Computed values

1. CO (space group #62), (201)-oriented surface: r2SCAN+rVV10 surface energy γ 0.06 J/m^2
2. AcNiSb (space group #216), (210)-oriented surface, no spin: DFT (r2SCAN) (remark: perhaps lowered by a distortion) surface energy γ 0.83 J/m^2
3. LiCr2Re2F15 (space group #182), (10-13)-oriented surface: r2SCAN+U (remark: may be polar) surface energy γ 0.69 J/m^2
4. HB3O5 (space group #4), (010)-oriented surface: DFT (r2SCAN) (remark: may be polar) surface energy γ 0.66 J/m^2
5. Cu2BeGeSe4 (space group #82), (101)-oriented surface: r2SCAN+rVV10 surface energy γ 0.63 J/m^2
6. HfCo2Be (space group #225), (110)-oriented surface: DFT (r2SCAN) surface energy γ 2.16 J/m^2
7. MgMnN2 (space group #122), (110)-oriented surface: DFT (r2SCAN) surface energy γ 1.45 J/m^2
8. Be5Te3Se2 (space group #119), (101)-oriented surface: DFT (r2SCAN) surface energy γ 0.54 J/m^2
9. TaMn2Fe6 (space group #148), (0001)-oriented surface: DFT (r2SCAN) surface energy γ 2.35 J/m^2
10. Nb8Mn12Be3Zn (space group #10), (20-1)-oriented surface, no spin: DFT-PBEsol surface energy γ 3.26 J/m^2
11. Mn4Cu (space group I4/mmm), (105) surface: DFT (r2SCAN) surface energy γ 1.70 J/m^2
12. Ta2ReOs3Al2 (space group #224), (310)-oriented surface: DFT (r2SCAN) surface energy γ 3.45 J/m^2
13. Ta5CN4 (space group #187), (20-21)-oriented surface: DFT (r2SCAN) surface energy γ 3.03 J/m^2
14. AgMn2AlTe4 (space group #5), (20-1)-oriented surface: r2SCAN+rVV10 surface energy γ 0.56 J/m^2
15. CsEuMgF6 (space group #74), (011)-oriented surface: r2SCAN+rVV10 (remark: may be polar) surface energy γ 0.56 J/m^2
16. Li3NbTe4 (space group P-43m), (100) surface: DFT (r2SCAN) surface energy γ 0.20 J/m^2
17. MoO2I2 (space group #15), (110)-oriented surface: r2SCAN+D4 surface energy γ 0.20 J/m^2
18. Co2Al2Si (space group #116), (001)-oriented surface, no spin: DFT (r2SCAN) surface energy γ 2.04 J/m^2
19. low cristobalite (SiO2), (113)-oriented surface: DFT (r2SCAN) surface energy γ 1.79 J/m^2 [experimental value: SiO2 (phase not stated): mean surface energy = 0.287 J/m²]
20. ThMn2Al3 (space group #191), (10-10)-oriented surface: DFT (r2SCAN) surface energy γ 1.50 J/m^2
21. Al2O3 (space group #169), (20-21)-oriented surface: DFT (r2SCAN) (remark: may be polar) surface energy γ 1.66 J/m^2 [experimental value: Al2O3 (phase not stated): mean surface energy = 0.905 J/m² (polycrystal)]
22. Ca3Pm3TlCSbN (space group P4mm), (001) surface: DFT (r2SCAN) surface energy γ 0.77 J/m^2
23. Sc3ZrO6 (space group #11), (10-3)-oriented surface: DFT (r2SCAN) (remark: perhaps lowered by a distortion) surface energy γ 1.36 J/m^2
24. Na2Se2O7 (space group #15), (110)-oriented surface: DFT (r2SCAN) (remark: perhaps lowered by a distortion) surface energy γ 0.18 J/m^2